Cs3Ga3SbAs2H3 (R3)
functional: PBE0-1/3
transverse speed of sound in a polycrystal: 2.100 km/s
elastic Debye temperature: 234.9 K

AlB2N2P (I-4m2)
functional: DFT-PBEsol
transverse speed of sound in a polycrystal: 7.197 km/s
elastic Debye temperature: 1124 K

Ti2Sn2TeS3Se4 (P1)
functional: MACE-MPA-0 (machine-learned potential)
transverse speed of sound in a polycrystal: 1.371 km/s
elastic Debye temperature: 142.5 K

Y2Se2Te (Immm)
functional: DFT-PBEsol
transverse speed of sound in a polycrystal: 2.126 km/s
elastic Debye temperature: 224.5 K